Calculated properties

SbSe$_{2}$ (P-3m1), 121Sb Mössbauer parameters by r2SCAN+rVV10 -> chemical isomer shift of antimony with respect to InSb -3.83 mm/s, Sb quadrupole coupling constant -0.99 mm/s, principal EFG component V$_{zz}$ at the Sb site 2.25 ×10²¹ V/m², quadrupole asymmetry parameter for antimony 0.00